When BNT (NaBiTi<sub>2</sub>O<sub>6</sub>) in P4mm, #99 is calculated with LDA+U (remark: doubtful: it relaxed to a cell whose proportions differ from the given one's by over 8%), the volume per atom is 11.7 Å3/atom.
When NiBiTe in Pmn2<sub>1</sub>, #31 is calculated with hybrid DFT (HSE06), the volume per atom is 22.9 Å3/atom.
We ran MACE-MPA-0 (machine-learned potential) on GaAlN<sub>2</sub> in P4/nmm, #129 (at 2.5 GPa) and found that its volume per atom is 8.9 Å3/atom.
When Ni<sub>4</sub>PtAl<sub>5</sub> in P4/mmm, #123 is calculated with hybrid DFT (HSE06), the volume per atom is 12.3 Å3/atom.